Computed values

AuIn2Sn2 in P3m1 by WC (remark: doubtful: it includes the strain energy of another functional's geometry) -> formation energy -0.08 eV per atom
Cu4GeHg2S8Si in Pm by vdW-DF3-opt2 (remark: doubtful: it includes the strain energy of another functional's geometry) -> formation energy -0.43 eV per atom